First-principles data

According to AM05, the (10-10) surface of AuCuIn2 [P-3m1] (10.9 Å film) has a work function Φ of 3.73 eV.
At the DFT (LDA) level, a neutral Cu monovacancy (VCu) in cubic CuGeAs [F-43m] (24-atom cell, from the pure elements) shows a ΔEf of 0.35 eV.
According to SCAN, Sb at the Si position (SbSi) in hexagonal SrAlSi [P-6m2] (1 in 8) (remark: doubtful: it includes the strain energy of another functional's geometry) has a substitution energy of 0.09 eV.
According to DFT-PBEsol, Sn2Ge5Si [P3m1] (under -2.4% of biaxial strain in the (0001) plane) has an a-axis lattice constant of 4.042 Å and a length of lattice vector c of 13.79 Å.
According to PBE+D3(BJ), GaAl4As2P3 [P1] (remark: doubtful) has an electron effective mass m* of 0.33 m0.
At the DFT-PBEsol level, the (11-20) surface of hexagonal HfZrN2 [P-6m2] (6.3 Å film) shows an electronic DOS in a window of about ±0.2 eV centered on the Fermi energy of 0.581 states/eV per atom.
At the RPBE level, the (110) surface of chalcopyrite copper gallium diselenide (4.0 Å film) shows a valence band maximum below the vacuum level of 5.48 eV.
According to PBE+D3(BJ), rhombohedral MnBi2Te4 [R-3m] (remark: doubtful: the gap is so narrow that the bands may be inverted) has a harmonic mean of the directional hole effective masses of 0.076 m0.
At the r²SCAN+rVV10 level, monoclinic Cr2TiS4 [C2/m] shows a net magnetic moment μ of 0.91 μB/atom.
At the rVV10 level, monoclinic ZrW3Te8 [Pm] shows a ΔEf of -0.13 eV/atom.
At the DFT-PBEsol level, the (110) surface of cubic Cs2PtH6 [Fm-3m] (12.5 Å film) shows a slab thickness d between the centres of the outermost atoms of 11.49 Å and a shortest interatomic distance d_min of 1.628 Å.
According to MACE-MPA-0 (machine-learned potential), monoclinic Mg5ZnO6 [C2/m] has a V/N of 9.7 Å³/atom.
At the PET-MAD-S 1.6+D3(BJ) (machine-learned potential) level, a neutral Se monovacancy (VSe) (3-fold site) in laitakarite (Bi4Se3) (under +0.8% of biaxial strain in the (0001) plane, 28-atom cell, Bi-rich) shows a ΔEf of 1.14 eV.
At the DFT-PBE level, P at the C position (PC) in hexagonal TaNbC2 [P-6m2] (12.5% P) shows an a-axis lattice constant of 3.160 Å, a length of lattice vector c of 5.484 Å, a mean dopant-site bond length (CN = 6) of 2.434 Å and a relative change in volume per atom of 5.750 %.
According to LAK, the (110) surface of rock-salt sodium chloride [Fm-3m] (7.9 Å film) (remark: doubtful: it includes the strain energy of another functional's geometry) has a surface energy γ of 0.44 J m⁻². Experimentally, NaCl (Fm-3m) has a surface energy of 0.3 J/m² (experimental).
At the DFT-r2SCAN level, trigonal Si3CGe2 [P3m1] shows an electronic DOS in a window of about ±0.4 eV centered on the Fermi energy of 0.110 states/eV per atom.